First-principles data

According to DFT (r2SCAN), the O-site N dopant in low-density a-InGaZnO4 (4.75 g/cc) (charge +1, as N bonded to an O, with O bonded to Ga at 1.98 Å, In at 2.31 Å, and N bonded to Ga at 1.96 Å, In at 2.14 Å, In at 2.16 Å) (remark: a learned potential made the glass; the holes would rather be in the valence band) has a O-N bond length of 1.564 Å, a highest harmonic wavenumber of the defect's atoms, with the host held of 733 cm-1, a Bader charge of that O of -0.88 e and a Bader charge of that N of -0.92 e.